DFT results

Compound, Space group, Theory, "abs. cross section per particle volume (small sphere in water, 400–700 nm) [μm²/μm³]", "abs. cross section per particle volume (small sphere in water, 700–1350 nm) [μm²/μm³]"
Cu8TeS5, F-43m, r2SCAN, 12, 24
AuSnP2, C2/m, r2SCAN, 16, 6.8
Li4Au2CdAl, P-4m2, r2SCAN, 40, 1.7
Sc3IrB7, Cmcm, r2SCAN, 13, 6.9
HfTi4Mn, C2/m, r2SCAN, 10, 3.9
Mg3Pt4Al7, C2/m, r2SCAN, 17, 3.2
Nb4ZnC2As, P-6m2, r2SCAN, 12, 4.5
AuIn2Se, Cmc21, r2SCAN+rVV10, 17, 5.6
Hf4AlAs, I422, r2SCAN, 14, 5.3
ZrRu5Ga4, P4/mmm, r2SCAN, 13, 9.7
NiAgZn2, R-3m, r2SCAN, 15, 5.1
CaLaMgIn, F-43m, r2SCAN, 23, 5.7
HfPd3Au2, Cmmm, r2SCAN, 12, 4.5
Y2Mg3Ag2, C2/m, r2SCAN, 25, 5.0
BaPd2BiAs, P21/m, r2SCAN, 27, 6.8
YRuIn, P-62m, r2SCAN, 18, 4.2
ZrPd5As, P4/mmm, r2SCAN, 13, 2.9
Pd3As2, Ibam, r2SCAN, 16, 4.5
V4MoRu, P4/mmm, r2SCAN, 8.4, 3.7
TaNbPd2, Pmmm, r2SCAN, 17, 3.8
Y5RuZn4, P4/mmm, r2SCAN, 17, 7.3
ZrTaPt4, C2/m, r2SCAN, 6.6, 5.8
Y3PdO, Cmcm, r2SCAN, 29, 6.5
Sr2Pd6SiB, R-3m, r2SCAN, 21, 9.2